[HSE06 ΔSCF on r2SCAN geometries] am-In2O3, In atom (with a share of the trapped electrons; neighbours O at 2.12, 2.12, 2.14 and 2.20 Å; nearest metal In at 3.04 Å; 2.75 Å from the defect) at interstitial H (charge -1; as a hydroxyl; nearest metals In at 2.6 Å, In at 2.7 Å, In at 2.8 Å, In at 2.9 Å and In at 2.9 Å) (remark: not checked against measurements; a learned potential made the glass; it may ionize in a larger cell; metals trap two of the electrons, and in HSE06 such forms are almost never as stable as charge +1; includes a lasting rearrangement of the glass; without the cell's charged background, about 0.2 eV higher per unit of positive charge): In 3d XPS binding energy shift vs. the mean over In atoms in the defect-free film = -0.43 eV
[HSE06 ΔSCF on r2SCAN geometries] low-density amorphous InGaZnO4 (5.24 g/cm³), In atom (with a share of the trapped electrons; neighbours O at 2.10, 2.12 and 2.19 Å; nearest metal Zn at 2.53 Å; 1.8 Å from the defect) at an O vacancy (charge 0; the missing O was bonded to 2 In and 1 Zn; nearest metals In at 1.8 Å, Zn at 2.1 Å, In at 2.5 Å, Ga at 3.1 Å and Ga at 3.6 Å) (remark: not checked against measurements; a learned potential made the glass): In 3d XPS binding energy shift vs. the mean over In atoms in the defect-free film = 0.06 eV